DFT results

When cleavage through a sheet of Cu on Ta sites in the (10-10) plane of TaN (P-6m2) (WC-type structure, 2.95 Cu per nm² or 1 per 4 primitive cells of the plane, neutral cell, cut between atomic planes 1.70 Å apart, with N outermost on one side and Ta on the other) is calculated with RPBE on rescaled r2SCAN geometries (remark: not checked against measurements; may be of another magnetic state), the change in the rigid work of separation per Cu atom (from the pure crystal's) is -3.61 eV, the peak traction (in rigid separation, estimated at r2SCAN's peak opening) is 37.5 GPa and the relative change in the peak traction (from the pure crystal's, estimated at r2SCAN's peak opening) is -32.2 %.
When a Zn atom (bonded to 4 O; 3.19 Å from the defect) at interstitial H (charge -1; as a hydroxyl; nearest metals Zn at 2.5 Å, Zn at 2.5 Å, Zn at 2.8 Å, Zn at 2.9 Å and Ga at 3.0 Å) in amorphous Ga-Zn oxide (Ga:Zn = 1:5) is calculated with r²SCAN (remark: not checked against measurements; a learned potential made the glass; metals trap two of the electrons, and in HSE06 such forms are almost never as stable as charge +1; includes a lasting rearrangement of the glass; without the cell's charged background, about 0.2 eV higher per unit of positive charge; with the core hole its sign may differ), the initial-state Zn 1s binding-energy shift (relative to its element's mean in the defect-free film) is -0.17 eV and the initial-state Zn 1s binding-energy shift (relative to the same atom without the defect) is 0.22 eV.
We ran r²SCAN on O-vacancy defect in a-InGaZnO₄ cooled at 270 K ps⁻¹ (Fermi energy at E_C, chemical potential set by ½O₂) (remark: a learned potential made the glass; not checked against measurements) and found that its standard deviation over samples of the formation energy at the most stable site (charge +2) is 0.20 eV.
When the point defect Sb_Mg in ordered Mg₀.₇₅Cd₀.₂₅Te (P4̄3m, no. 215) (ordered alloy, at the chemical-potential limit that minimizes the defect formation energy, μ_Sb = 0 eV and μ_Mg = -1.83 eV referenced to the elements) is calculated with r2SCAN+rVV10 with HSE06 band edges (remark: not checked against measurements), the formation energy with Fermi level at valence band top (charge +2) is -0.32 eV, the formation energy with Fermi level at valence band top (charge +1) is -0.04 eV, the formation energy with Fermi level at valence band top (charge 0) is 1.69 eV, the formation energy with Fermi level at valence band top (charge -1) is 3.97 eV, the formation energy with Fermi level at valence band top (charge -2) is 6.86 eV and the formation energy with Fermi level at valence band top (charge -3) is 9.95 eV.
We ran r2SCAN+rVV10//rev-vdW-DF2 on TiF₄* + SiH₃* → TiF₃* + SiH₃F* over Si/Ti-terminated C54 TiSi₂(131), with the axes ordered a < b < c (remark: the same calculation in rev-vdW-DF2 missed its lab check) and found that its activation barrier from the separately adsorbed reactants is 1.28 eV.
We ran r2SCAN+rVV10 on CoCp(CO)2 adsorbed on a free monolayer of MoS2, with one top S in 16 missing (non-dissociative adsorption, θ = 0.72 nm⁻²) (remark: at best metastable, as a reacted form is lower in r2SCAN+rVV10) and found that its net Bader charge on the adsorbate is 0.03 e and its vacuum level shift on adsorption is -0.38 eV.
We ran r2SCAN+rVV10 on the band of the Si-O stretch of OH bonded to Si (mixed with the bend of OH bonded to Si; motion of the slab's own bonds; 8 modes per cell) at the reacting site before the step In-O-H* + HfCl4 → In-O-HfCl3* + HCl (earlier: InMe3 binds at O-H and loses Me as CH4, then H2O replaces the grafted group's Me with OH, releasing CH4 (twice)) on low-cristobalite SiO₂(101) (single-silanol coverage: 4.9 nm⁻²) (in-plane cell area of 1.6 nm²) (remark: not checked against measurements) and found that its infrared intensity (per cell, field normal to the surface) is 460 km/mol.
We ran r2SCAN+rVV10 on the reaction Si-CH3 + HBr → Si-Br + CH4 of one molecule with one Si-CH3 bond in methyl-terminated OSG (SiCOH) with Me/Si ≈ 0.33 (Si₃₀C₁₀O₅₅H₃₀ cell) (before the molecule arrives at one representative 1.83 Å Si–C bond, attacked Si coordinated by 3 O and 1 C, leaving C by 3 H and 1 Si at 110°, 110° and 112° to that bond) (remark: the glass is a bond-switching model) and found that its Bader charge of the attacked Si is 3.15 e and its Bader charge of the leaving C is -0.78 e.
We ran HSE on Cu on Ti's site in tetragonal SrTiO3 (I4/mcm) (net spin 2 μB at charge -1 and 1 μB at charge -2) (remark: depends on the cell's size; may include a distortion of the host itself; from an extrapolated curve; such barriers missed their lab check, and real ones can be far lower) and found that its classical capture barrier from the configuration-coordinate curves (electron capture at charge -1) is 0.30 eV.
We ran r²SCAN on an In atom (with a share of the trapped electrons; neighbours O at 2.11, 2.13 and 2.18 Å; nearest metal Ga at 2.75 Å; 1.49 Å from the defect) at an O vacancy (charge 0; the missing O was bonded to 1 In and 2 Ga; nearest metals In at 1.5 Å, Ga at 1.8 Å, Ga at 2.5 Å, Ga at 3.0 Å and Ga at 3.6 Å) in amorphous In-Ga oxide (In:Ga = 1:1) (remark: a learned potential made the glass) and found that its gain of s electrons in the atom's sphere (relative to the same atom without the defect) is 0.15.
When a Ga atom (bonded to 4 O; 3.38 Å from the defect) at an O vacancy holding one H (charge +1; as H on metal; the missing O was bonded to 1 In and 3 Ga; nearest metals Ga at 1.9 Å, Ga at 1.9 Å, Ga at 2.2 Å, In at 2.3 Å and Ga at 3.4 Å) in amorphous In-Ga oxide (In:Ga = 1:2) is calculated with HSE06 on r2SCAN geometries (remark: such values missed their lab check; a learned potential made the glass), the quadrupole coupling C_Q of ⁷¹Ga is 16.9 MHz.
When CH₃ on CH₃O-covered, Al-terminated Al₃Ta(110) (CH₃O coverage 8.6 nm⁻²) (in-plane cell area 1.4 nm²) is calculated with rev-vdW-DF2 (remark: the surface itself rearranges; the layer rearranges into a higher form than its reference, and a lower one may exist; the layer has a lower arrangement that the search missed), the shortest bond from adsorbate C to surface Al is 2.01 Å and the C-H bond length within the adsorbate is 1.10 Å.